Calculated properties

compound; space group; case; theory; remark; result
WNi3; Pm-3n; -; SevenNet-l3i5 (machine-learned potential); without LO-TO splitting; top optical phonon 392 cm⁻¹
Zn3CuTe4; No. 215; +2% biaxial strain in the (110) plane; PBEsol+D3(BJ); -; theoretical band gap 0.0 eV
TiAs; No. 194; -; DFT (LDA); -; volume 16 Å³ per atom
PSF3; No. 31; at 1 GPa; PBEsol+D3; -; lowest optical phonon at the zone centre (negative if imaginary) 65.19 cm⁻¹
wurtzite BeTe; P63mc; +1.5% biaxial strain in the (11-20) plane; DFT-PBEsol; -; "lowest optical phonon at the zone centre (negative if imaginary) 65.90 cm⁻¹; mean lattice thermal conductivity at 300 K 60.90 W/(m K); lattice thermal conductivity across the c axis at 300 K 62.15 W/(m K); lattice thermal conductivity along the c axis at 300 K 58.40 W/(m K); mean lattice thermal conductivity at 300 K with a single isotope of each element 117.1 W/(m K)"
InCuSe2; No. 160; on the lattice of CuInS2; TM; -; density of states within about 0.2 eV of the Fermi level 0.048 states/eV per atom
InMn; No. 191; +2% uniaxial strain along [11-20], other dimensions held; PBEsol+DMFT; -; theoretical band gap 0.0 eV
Rh3ScY2; No. 123; -; r2SCAN+SOC; -; density of states within about 0.2 eV of the Fermi level 0.419 states/eV per atom
Sn6AsP5; No. 8; -; r2SCAN+rVV10; -; "density 5.027 g/cm³; mean distance to the nearest neighbour 2.557 Å; lattice constant a 16.16 Å; lattice constant b 3.957 Å; lattice constant c 9.824 Å; β of the conventional cell 97.92 °"
TaB4; P63/mmc; -; SCAN; -; energy of formation -0.2 eV per atom
Ir2ZrCa; No. 123; -; DFT-HSE06; -; "shear modulus (Hill average) 69.25 GPa; Young's modulus (Hill average) 176.4 GPa; elastic constant C11 246.0 GPa; elastic constant C12 71.72 GPa; elastic constant C13 82.97 GPa; elastic constant C33 203.1 GPa"
Al3BN4; No. 215; -0.5% biaxial strain in the (110) plane; r2SCAN+D4; -; "energy relative to the unstrained cell 0.779 meV/atom; mean in-plane stress, positive in tension -2.735 GPa"
AlLaSe2; No. 11; -; DFT (LDA); doubtful: it includes the strain energy of another functional's geometry; energy of formation -1.4 eV per atom
AlGa2InP4; No. 160; -; DFT-HSE06; -; theoretical band gap 1.9 eV
VCrBa2SO5; No. 107; -; WC; not the ground state; largest spin moment on one atom 2.592 μB
ZnMgSi2P4; No. 8; -; DFT-PBEsol; doubtful; hole mass (harmonic mean over directions) 0.558 m_e
FePtNi2; P4/mmm; -; DFT-r2SCAN; -; lowest optical phonon at the zone centre (negative if imaginary) 147.5 cm⁻¹
zincblende MgSe; -; -1.5% biaxial strain in the (001) plane; r2SCAN+D3(BJ); -; static permittivity 7
KRbMg2Bi2; P4mm; -; DFT-r2SCAN; -; theoretical smallest direct gap 0.911 eV
Al2InB2N5; No. 44; -; PET-OMat-S (machine-learned potential); -; energy of formation -0.7 eV per atom
V-phase AlSc2Si2; -; -; DFT-PBEsol; -; energy of formation -0.8 eV per atom
AlAgLaSi2; No. 107; -; PET-OMat-S (machine-learned potential); -; "elastic constant C44 38.12 GPa; Poisson's ratio (Hill average) 0.353; longitudinal speed of sound in a polycrystal 4.638 km/s; transverse speed of sound in a polycrystal 2.210 km/s; elastic Debye temperature 271.3 K"
AlScGe; No. 139; -; DFT-r2SCAN; -; volume 18 Å³ per atom
BiNaRbKF6; No. 216; -; TM; -; energy of formation -2.7 eV per atom